Computed values

[hybrid DFT (HSE06)] Mo3Ta (110) (Fm-3m), film thickness 13.4 Å: calculated energy band gap = 0.00 eV
[DFT-PBEsol] Al2VTi (100) (I4/mmm), film thickness 11.6 Å: calculated energy band gap = 0.00 eV
[DFT (r2SCAN)] PtRh3 (100) (I4/mmm), film thickness 5.7 Å: calculated energy band gap = 0.00 eV
[hybrid DFT (HSE06)] ordered Ca3Sn0.75Si0.25O (P4/mmm): calculated energy band gap = 0.43 eV
[hybrid DFT (HSE06)] ordered Al0.5Ga0.5In3N3As (Cm): calculated energy band gap = 0.00 eV
[hybrid DFT (HSE06)] Mo3V, (010) film, approx. thickness: 9 Å, orientation: {110} (parent cubic basis): calculated energy band gap = 0.00 eV
[CAM-B3LYP] Li4CaP2 (C2/m): calculated energy band gap = 4.48 eV
[DFT (r2SCAN)] GaAlIn10P12 (Cm): calculated energy band gap = 1.21 eV
[DFT (r2SCAN)] ordered Sr1.5Ca1.5Ga2P4 (C2): calculated energy band gap = 1.38 eV
[hybrid DFT (HSE06)] TaNbVW (F-43m), (110) surface, 9.0 Å film: calculated energy band gap = 0.00 eV
[hybrid DFT (HSE06)] Ga2PBi (110) (I-42d), film thickness 10.4 Å: calculated energy band gap = 1.08 eV
[DFT (r2SCAN)] Co2ZrP2, (100) film, film thickness ~7 Å, plane indexed on the ordered lattice: calculated energy band gap = 0.00 eV